{"formula": "Th2N2Se", "sg": "P-3m1", "case": "(11-20) surface, 4.0 Å film", "xc": "PBEsol", "electron affinity [eV]": 2.64}
{"formula": "Ti2RuNiGe2", "sg": "Pmn2_1, #31", "case": "In replacing Ge (In_Ge) (next to 1 Ni, 3 Ru and 5 Ti), 1 in 8", "xc": "LDA", "DOS within ~0.4 eV of EF [states/eV per atom]": 0.724}
{"formula": "UAsTe", "sg": "P4/nmm", "case": "neutral U vacancy, 24-atom cell", "xc": "EV93", "DOS within ~0.4 eV of EF [states/eV per atom]": 1.443, "spin polarization P close to the Fermi level [%]": 80.65, "total spin moment ms of the cell [μB]": 14.25, "maximum atom-resolved spin moment [μB]": 2.110}
{"formula": "MgLa12In3", "sg": "P4/mmm", "xc": "PET-OMat-S (machine-learned potential)", "Hill shear modulus [GPa]": 16.08, "Young's modulus E in the Hill approximation [GPa]": 41.67, "C11 [GPa]": 48.41, "C12 [GPa]": 27.09, "C13 [GPa]": 27.23, "C33 [GPa]": 46.15}
{"formula": "Pb2CdSeTe2", "sg": "C2/m, #12", "case": "neutral vacant Pb site (Va_Pb) (next to 1 Se and 5 Te), 36-atom cell, from the pure elements", "xc": "AM05", "remark": "doubtful: it includes the strain energy of another functional's geometry", "E_form [eV]": 1.57}
{"formula": "Rh2Pt", "sg": "I4/mmm", "case": "neutral Rh vacancy, 27-atom cell", "xc": "LDA", "DOS within ~0.4 eV of EF [states/eV per atom]": 1.498}
{"formula": "Co2PdNi2 (110) surface", "sg": "I4/mmm, #139", "case": "7.2 Å film", "xc": "PBEsol", "net magnetic moment μ [μ_B/atom]": 1.08}
{"formula": "Y2PtAl (110) surface", "sg": "P4/mmm, #123", "case": "12.5 Å film", "xc": "PBEsol", "work function [eV]": 3.59}
{"formula": "Mg4La2PtAg", "sg": "Amm2", "case": "(110) surface, 7.8 Å film", "xc": "HSE06", "work function [eV]": 3.44}
{"formula": "Eu2O2S (11-20) surface", "sg": "P-3m1, #164", "case": "3.8 Å film", "xc": "PBEsol", "remark": "doubtful: differences from other cells or methods may come from unequal k-meshes, smearings or other settings", "maximum atom-resolved spin moment [μB]": 6.100}
{"formula": "CaMg5Y4", "sg": "P4/mmm, #123", "xc": "PBEsol", "remark": "without LO-TO splitting", "maximum zone-center phonon frequency (no LO-TO splitting) [cm⁻¹]": 227}
{"formula": "Hf4Zr3ScAl12", "sg": "P1, #1", "xc": "PET-OMat-S (machine-learned potential)", "incompressibility [GPa]": 106}